DFT results

Crystal  Space group  Functional  Zero-frequency electronic refractive index  Optical dielectric constant  Real refractive index (589 nm)  Long-wavelength birefringence  Birefringence at a wavelength of 589 nm  Reciprocal dispersive power  experiment
NaIO<sub>3</sub>  P6<sub>3</sub>, #173  r²SCAN shifted to the HSE06 gap  1.77  3.13  1.80  0.193  0.210  31  NaIO3 (orthorhombic, Pnma): refractive index = 1.58 (at 589 nm, least principal value)
bismuth gallium aluminum oxide (BiGaAl<sub>2</sub>O<sub>6</sub>)  C2/c, #15  r²SCAN shifted to the HSE06 gap  1.94  3.76  1.99  0.099  0.095  26  -